Benchmark for MnPtGa (F-43m)

Net moment. Measurements give 1.06 μB (saturation moment per atom, C1_b half-Heusler). Calculations give 0 μB/atom with r²SCAN.